La2ScAlO6 [C2/m]; DFT (r2SCAN); orientationally averaged effective hole mass (harmonic average): 1.456 m0
ordered Cd0.5Zn0.5WO4 [P2], +1.2% uniaxial strain along [100]; DFT-PBE; calculated smallest direct gap: 2.940 eV
α-Ti [P6_3/mmc], +1.5% uniaxial strain along [1-100]; GFN1-xTB (tight binding); ΔE vs. the undeformed cell: 2.506 meV/atom; longitudinal stress in uniaxial tension (+) or compression (−): 2.449 GPa
beryllium selenide (BeSe) [P4_2/mnm]; GW (G0W0 from PBE); calculated smallest direct gap: 4.644 eV; vs measured: BeSe (zincblende, F-43m): smallest direct gap = 5.5 eV (direct gap at zone centre)